rearranged form of amorphous Al2O3 with OH, after replacing 0.9 OH per nm² by Cl, reaction OH(surface) + HCl(g) → Cl(surface) + H2O(g), 1.11 nm² cell
functional: HSE06//r2SCAN+rVV10
remark: not checked against measurements; one patch of a glass that a learned potential made
mean reaction energy between zero coverage and this coverage: -0.39 eV

S-covered Ni(100) at a coverage of 8.3 S atoms/nm², starting from the clean surface, reaction 1/2 S2(g) → S(surface), 0.96 nm² cell
functional: RPBE//r2SCAN+rVV10
remark: r2SCAN+rVV10 missed its lab check; its electronic state is in doubt
mean reaction energy between zero coverage and this coverage: -2.50 eV
mean differential reaction energy over the coverage step from 4.2 per nm² to this coverage: -2.03 eV

GaN(0001), with OH on three in four of the top Ga atoms and H2O on the rest, after replacing 8.6 OH per nm² by F, reaction OH(surface) + 1/2 F2(g) → F(surface) + 1/2 O2(g) + 1/2 H2(g), 1.05 nm² cell
functional: r2SCAN+rVV10
remark: not checked against measurements; the polar slab has an unscreened field; the starting surface has a lower form
mean reaction energy between zero coverage and this coverage: -0.53 eV

initially bare Ru(10-10), after adsorbing 17.4 O per nm², reaction O(g) → O(surface), 0.92 nm² cell
functional: r2SCAN+rVV10
remark: this method missed its lab check; a rebuilt layer, which a real surface needn't reach; r2SCAN+rVV10's magnetism here may be an artefact
mean reaction energy between zero coverage and this coverage: -4.98 eV

partially Br-substituted Si(100)-(2×1):H (one H per dimer atom, 6.8 H nm⁻² exchanged for Br), reaction H(surface) + HBr(g) → Br(surface) + H2(g), 1.18 nm² cell
functional: r2SCAN+rVV10
remark: this method missed its lab check on metals
mean reaction energy between zero coverage and this coverage: -0.86 eV
mean differential reaction energy over the coverage step from 5.1 per nm² to this coverage: -0.78 eV

F-covered Al(110) at a coverage of 1.1 F atoms/nm², starting from the clean surface, reaction F(g) → F(surface), 0.90 nm² cell
functional: r2SCAN+rVV10
remark: this method missed its lab check
mean reaction energy between zero coverage and this coverage: -5.42 eV

S-covered Cu(110) at a coverage of 11.2 S atoms/nm², starting from the clean surface, reaction H2S(g) → S(surface) + H2(g), 0.72 nm² cell
functional: r2SCAN+rVV10
remark: this method missed its lab check; a rebuilt layer, which a real surface needn't reach
mean reaction energy between zero coverage and this coverage: -1.14 eV

H-covered Ge(100) at 3.1 H atoms/nm², starting from the clean p(2×2) buckled-dimer surface, reaction H(g) → H(surface), 1.28 nm² cell
functional: r2SCAN+rVV10
remark: this method missed its lab check on metals
mean reaction energy between zero coverage and this coverage: -2.96 eV

β-Si3N4(0001) terminated with 6.0 NH2 and 6.0 NH per nm², at an adsorbed HCl coverage of 4.0 per nm², reaction HCl(g) → HCl(surface, split or whole), 1.50 nm² cell
functional: RPBE//r2SCAN+rVV10
remark: not checked against measurements
mean reaction energy between zero coverage and this coverage: -0.60 eV
mean differential reaction energy over the coverage step from 2.7 per nm² to this coverage: -0.24 eV

F-covered RuAl(110) at a coverage of 8.0 F atoms/nm², starting from the clean surface, reaction HF(g) → F(surface) + 1/2 H2(g), 1.00 nm² cell
functional: RPBE//r2SCAN+rVV10
remark: r2SCAN+rVV10 missed its lab check; a rebuilt layer, which a real surface needn't reach; r2SCAN+rVV10's magnetism here may be an artefact
mean reaction energy between zero coverage and this coverage: -1.00 eV

O-covered Pt(111) at a coverage of 5.0 O atoms/nm², starting from the clean surface, reaction O(g) → O(surface), 0.80 nm² cell
functional: RPBE//r2SCAN+rVV10
remark: r2SCAN+rVV10 missed its lab check; r2SCAN+rVV10's magnetism here may be an artefact
mean reaction energy between zero coverage and this coverage: -3.52 eV

SiO2(101) (α-cristobalite, starting termination 4.9 F/nm², then O → 2 F at 1.8 sites/nm²), reaction O(surface) + 2 HF(g) → 2 F(surface) + H2O(g), 1.63 nm² cell
functional: RPBE//r2SCAN+rVV10
remark: not checked against measurements
mean reaction energy between zero coverage and this coverage: -0.50 eV
mean differential reaction energy over the coverage step from 1.2 per nm² to this coverage: -0.17 eV

H-covered Pd(111) at a coverage of 3.8 H atoms/nm², starting from the clean surface, reaction H(g) → H(surface), 0.79 nm² cell
functional: r2SCAN+rVV10
remark: this method missed its lab check; its electronic state is in doubt; r2SCAN+rVV10's magnetism here may be an artefact
mean reaction energy between zero coverage and this coverage: -2.97 eV

initially bare TiN(100), after adsorbing 22.4 O per nm², reaction O(g) → O(surface), 0.71 nm² cell
functional: rev-vdW-DF2//r2SCAN+rVV10
remark: not checked against measurements; a rebuilt layer, which a real surface needn't reach; the slab may be too thin
mean reaction energy between zero coverage and this coverage: -5.95 eV

hydroxylated bixbyite In2O3(111), with 3.4 bridging OH per nm², after replacing 3.4 OH per nm² by Br, reaction OH(surface) + 1/2 Br2(g) → Br(surface) + 1/2 O2(g) + 1/2 H2(g), 1.78 nm² cell
functional: r2SCAN+rVV10
remark: not checked against measurements
mean reaction energy between zero coverage and this coverage: 1.10 eV

wurtzite ZnO(10-10) with 1.5 H/nm² adsorbed on the bare surface, reaction H(g) → H(surface), 1.34 nm² cell
functional: r2SCAN+rVV10
remark: not checked against measurements
mean reaction energy between zero coverage and this coverage: -2.63 eV